At the LAK + Boltzmann transport with a constant relaxation time level, SrCu2Si2 (space group I4/mmm) (r2SCAN structure) (remark: the same calculation in r2SCAN missed its lab check on Hall coefficients for a constant mean free path) shows a low-field ordinary Hall constant at 295 K for a field applied along the a direction (positive if hole-like) of 0.670 ×10⁻¹⁰ m³/C, a low-field ordinary R$_{H}$ (295 K, H ∥ c) of -0.113 ×10⁻¹⁰ m³/C and a directionally averaged low-field Hall coefficient R$_{0}$ at T = 295 K of 0.409 ×10⁻¹⁰ m³/C.
At the LAK + Boltzmann transport with a constant relaxation time level, CsCl-type MgY (r2SCAN-relaxed structure) (remark: the same calculation in r2SCAN missed its lab check on Hall coefficients for a constant mean free path; the mean Hall coefficient's sign depends on the scattering that is assumed) shows a low-field ordinary Hall constant at 295 K (positive if hole-like) of 1.07 ×10⁻¹⁰ m³/C.
At the PBEsol + Boltzmann transport with a constant relaxation time level, SrMg2Pd (space group Cmcm) (r2SCAN structure, axes a < c < b) (remark: the same calculation in r2SCAN missed its lab check on Hall coefficients for a constant mean free path; a component's sign depends on the scattering that is assumed; so anisotropic that a polycrystal's value can lie far from the mean) shows a low-field ordinary Hall constant at 295 K for a field applied along the a direction (positive if hole-like) of -1.67 ×10⁻¹⁰ m³/C, an ordinary low-field Hall coefficient R$_{H}$ for B ∥ b at 295 K (negative for electrons) of 0.804 ×10⁻¹⁰ m³/C, a low-field ordinary R$_{H}$ (295 K, H ∥ c) of 1.12 ×10⁻¹⁰ m³/C and a directionally averaged low-field Hall coefficient R$_{0}$ at T = 295 K of 0.085 ×10⁻¹⁰ m³/C.
At the PBEsol + Boltzmann transport with a constant relaxation time level, CsCl-type YTl (space group Pm-3m) (r2SCAN structure) (remark: the same calculation in r2SCAN missed its lab check on Hall coefficients for a constant mean free path) shows a low-field ordinary Hall constant at 295 K (positive if hole-like) of -10.2 ×10⁻¹⁰ m³/C.
At the LAK + Boltzmann transport with a constant mean free path level, V3Ga2N (space group P4132) (r2SCAN structure) (remark: the same calculation in r2SCAN missed its lab check; a lower, magnetic state may exist; the mean Hall coefficient's sign depends on the scattering that is assumed) shows a low-field ordinary Hall constant at 295 K (positive if hole-like) of -0.271 ×10⁻¹⁰ m³/C.
According to HSE06 + Boltzmann transport with a constant relaxation time, cubic CLu$_{3}$Tl (space group Pm$\bar{3}$m, #221) (r2SCAN-relaxed structure) (remark: the same calculation in r2SCAN missed its lab check on Hall coefficients for a constant mean free path; its Fermi surface is small, so slight doping could change this greatly) has a low-field ordinary Hall constant at 295 K (positive if hole-like) of -109 ×10⁻¹⁰ m³/C.
At the r²SCAN + Boltzmann transport with electron-phonon scattering level, D023 InPd$_{3}$ (remark: this method missed its lab check on Hall coefficients for a constant mean free path) shows a low-field ordinary Hall constant at 295 K for a field applied along the a direction (positive if hole-like) of 8.60 ×10⁻¹⁰ m³/C, a low-field ordinary R$_{H}$ (295 K, H ∥ c) of 0.747 ×10⁻¹⁰ m³/C, a directionally averaged low-field Hall coefficient R$_{0}$ at T = 295 K of 5.99 ×10⁻¹⁰ m³/C and a phonon-limited μ$_{H}$ at 295 K (from directional averages) of 69 cm²/Vs.
According to PBEsol + Boltzmann transport with a constant mean free path, trigonal Ga$_{2}$H$_{2}$Sr (space group P$\bar{3}$m1, #164) (r2SCAN-relaxed structure) (remark: the same calculation in r2SCAN missed its lab check; the mean Hall coefficient's sign depends on the scattering that is assumed) has a low-field ordinary Hall constant at 295 K for a field applied along the a direction (positive if hole-like) of -66.6 ×10⁻¹⁰ m³/C, a low-field ordinary R$_{H}$ (295 K, H ∥ c) of 39.1 ×10⁻¹⁰ m³/C and a directionally averaged low-field Hall coefficient R$_{0}$ at T = 295 K of -31.4 ×10⁻¹⁰ m³/C.
At the r²SCAN + Boltzmann transport with a constant relaxation time level, CaCu5-type Cu$_{5}$Sr (r2SCAN-relaxed structure) (remark: this method missed its lab check on Hall coefficients for a constant mean free path; a component's sign depends on the scattering that is assumed) shows a low-field ordinary Hall constant at 295 K for a field applied along the a direction (positive if hole-like) of 0.232 ×10⁻¹⁰ m³/C, a low-field ordinary R$_{H}$ (295 K, H ∥ c) of -2.94 ×10⁻¹⁰ m³/C and a directionally averaged low-field Hall coefficient R$_{0}$ at T = 295 K of -0.826 ×10⁻¹⁰ m³/C.
According to r²SCAN+SOC + Boltzmann transport with a constant relaxation time, hexagonal As$_{7}$Lu$_{2}$Ni$_{12}$ (space group P$\bar{6}$, #174) (r2SCAN-relaxed structure) (remark: the same calculation in r2SCAN missed its lab check on Hall coefficients for a constant mean free path; so anisotropic that a polycrystal's value can lie far from the mean) has a low-field ordinary Hall constant at 295 K for a field applied along the a direction (positive if hole-like) of 3.44 ×10⁻¹⁰ m³/C, a low-field ordinary R$_{H}$ (295 K, H ∥ c) of 13.2 ×10⁻¹⁰ m³/C and a directionally averaged low-field Hall coefficient R$_{0}$ at T = 295 K of 6.69 ×10⁻¹⁰ m³/C.
At the r²SCAN+SOC + Boltzmann transport with a constant mean free path level, monoclinic Ba$_{3}$Li$_{4}$Sn$_{8}$ (space group C2/m, #12) (relaxed using the r2SCAN functional, b the shortest axis and a the longest) (remark: the same calculation in r2SCAN missed its lab check; a component's sign depends on the scattering that is assumed; so anisotropic that a polycrystal's value can lie far from the mean) shows a directionally averaged low-field Hall coefficient R$_{0}$ at T = 295 K of -35.6 ×10⁻¹⁰ m³/C.
According to r²SCAN+SOC + Boltzmann transport with a constant relaxation time, hexagonal YZn$_{5}$ (space group P6/mmm, #191) (r2SCAN-relaxed structure) (remark: the same calculation in r2SCAN missed its lab check on Hall coefficients for a constant mean free path) has a low-field ordinary Hall constant at 295 K for a field applied along the a direction (positive if hole-like) of 2.19 ×10⁻¹⁰ m³/C, a low-field ordinary R$_{H}$ (295 K, H ∥ c) of 3.51 ×10⁻¹⁰ m³/C and a directionally averaged low-field Hall coefficient R$_{0}$ at T = 295 K of 2.63 ×10⁻¹⁰ m³/C.
According to LAK + Boltzmann transport with a constant relaxation time, Td-Te$_{2}$W (r2SCAN-optimized geometry with lattice parameters a < b < c) (remark: the same calculation in r2SCAN missed its lab check on Hall coefficients for a constant mean free path; without dispersion, so weakly bound layers or chains may lie too far apart; its Fermi surface is small, so slight doping could change this greatly; so anisotropic that a polycrystal's value can lie far from the mean) has a low-field ordinary Hall constant at 295 K for a field applied along the a direction (positive if hole-like) of -181 ×10⁻¹⁰ m³/C, an ordinary low-field Hall coefficient R$_{H}$ for B ∥ b at 295 K (negative for electrons) of -202 ×10⁻¹⁰ m³/C, a low-field ordinary R$_{H}$ (295 K, H ∥ c) of -142 ×10⁻¹⁰ m³/C and a directionally averaged low-field Hall coefficient R$_{0}$ at T = 295 K of -175 ×10⁻¹⁰ m³/C.
According to HSE06 + Boltzmann transport with a constant mean free path, tetragonal InRuSc$_{2}$ (space group P4/mmm, #123) (r2SCAN-relaxed structure) (remark: the same calculation in r2SCAN missed its lab check) has a low-field ordinary Hall constant at 295 K for a field applied along the a direction (positive if hole-like) of 2.66 ×10⁻¹⁰ m³/C, a low-field ordinary R$_{H}$ (295 K, H ∥ c) of 9.52 ×10⁻¹⁰ m³/C and a directionally averaged low-field Hall coefficient R$_{0}$ at T = 295 K of 4.95 ×10⁻¹⁰ m³/C.
According to LAK + Boltzmann transport with a constant mean free path, hexagonal Li$_{2}$Ni$_{12}$P$_{7}$ (space group P$\bar{6}$, #174) (r2SCAN-relaxed structure) (remark: the same calculation in r2SCAN missed its lab check; a component's sign depends on the scattering that is assumed; so anisotropic that a polycrystal's value can lie far from the mean) has a low-field ordinary Hall constant at 295 K for a field applied along the a direction (positive if hole-like) of 3.07 ×10⁻¹⁰ m³/C, a low-field ordinary R$_{H}$ (295 K, H ∥ c) of 0.663 ×10⁻¹⁰ m³/C and a directionally averaged low-field Hall coefficient R$_{0}$ at T = 295 K of 2.27 ×10⁻¹⁰ m³/C.
According to PBEsol + Boltzmann transport with a constant relaxation time, NaZn4Sb3 (space group P63/mmc) (r2SCAN structure) (remark: the same calculation in r2SCAN missed its lab check on Hall coefficients for a constant mean free path; its Fermi surface is small, so slight doping could change this greatly; it has a gap, or nearly one, in some functional, so may be no metal; the mean Hall coefficient's sign depends on the scattering that is assumed; may not be converged; so anisotropic that a polycrystal's value can lie far from the mean) has a low-field ordinary Hall constant at 295 K for a field applied along the a direction (positive if hole-like) of 91.1 ×10⁻¹⁰ m³/C, a low-field ordinary R$_{H}$ (295 K, H ∥ c) of -119 ×10⁻¹⁰ m³/C and a directionally averaged low-field Hall coefficient R$_{0}$ at T = 295 K of 20.9 ×10⁻¹⁰ m³/C.